Simulation summary

formula  space group  functional  reflectivity for light of wavelength 450 nm [%]  reflectivity for light of wavelength 550 nm [%]  reflectivity for light of wavelength 633 nm [%]  reflectivity for light of wavelength 650 nm [%]
Ag2GePd6  P-62m, #189  r2SCAN  55  57  61  61
BaCuGaIr  R3m, #160  r2SCAN  50  51  55  55
BaCa4Mg  P4/mmm, #123  r2SCAN  56  63  69  69
BaIn2Ga  Amm2  r2SCAN  66  65  62  61
Fe4Ge2Ni  R-3m, #166  r2SCAN  49  53  53  55
As2ScTi  R-3m, #166  r2SCAN  43  41  42  42
CuAgSn  Immm  r2SCAN  60  75  83  84
Al2CaGa4  Cmcm, #63  r2SCAN  62  67  62  61
Al4AuSc5  P4/mmm, #123  r2SCAN  53  56  59  59
Ti2Co4Ga3  P-3m1  r2SCAN  55  53  52  50
Ta4W  I4/m, #87  r2SCAN  46  46  48  48
B3IrW3  Cmcm, #63  r2SCAN  54  61  61  61
Au4Cu3Pt  C2/m, #12  r2SCAN  58  64  66  66
AgPd2Sn  Fm-3m, #225  r2SCAN  30  47  60  66
HfZr3In2C2  P3m1  r2SCAN  47  51  50  50
Au2O4Pd  P4/ncc, #130  r2SCAN  34  32  32  33
PtSr3Zn  P21/m, #11  r2SCAN  37  43  55  56
CaGa2Al6  P4/mmm  r2SCAN  76  73  72  71
Co8Ge  I4/mmm, #139  r2SCAN  59  66  68  68
Ag2Au4Ga  C2/m, #12  r2SCAN  63  76  78  79
Sn6TeSe5  C2/m  r2SCAN+rVV10  66  67  63  62
LaOScY2  P4/mmm, #123  r2SCAN  54  55  57  58
TiFeIrSn  F-43m  r2SCAN  50  47  49  50
GaHf2Mo  P4/mmm, #123  r2SCAN  50  52  53  53